Computed values

Within transition-state theory on rev-vdW-DF2//r2SCAN+rVV10, the reaction hexyne → C6H10(CH3)* (in which the surface's Si-C bond parts, with what it took from the surface in brackets; hexyne = 3-hexyne) on methylated amorphous SiO2 with 2.8 Si-CH3/nm² and 1.4 OH/nm² (model of SiOCH) (lateral cell area 1.45 nm², under 10 Pa of gas) (remark: this method missed its lab check on sticking probabilities; one patch of a glass that a learned potential made; the slab may have a lower form; with estimated vibrations) is found to have a log10 of the net rate per site in s⁻¹ at 150 °C, for this reaction in the absence of competing ones of -34.1, a log10 of the net rate per site in s⁻¹ at 250 °C, for this reaction in the absence of competing ones of -27.8, a log10 of the net rate per site in s⁻¹ at 350 °C, for this reaction in the absence of competing ones of -23.5 and a log10 of the net rate per site in s⁻¹ at 450 °C, for this reaction in the absence of competing ones of -20.3.